First-principles data

## SrCaCuSi3 (space group Fmmm, no. 69)
r²SCAN results
density of states at the Fermi level: 0.13 per eV per atom

## LaNiPdAl (space group R3m, no. 160)
r²SCAN results
density of states at the Fermi level: 0.58 per eV per atom